DFT results

GGA-PBEsol gives antiperovskite Gd3AlC (-2.4% equibiaxial strain in (001)) a volume per atom of 22.3 Å³ per atom. HSE gives Rb5AgO2Te [No. 123] a calculated electronic band gap of 2.39 eV.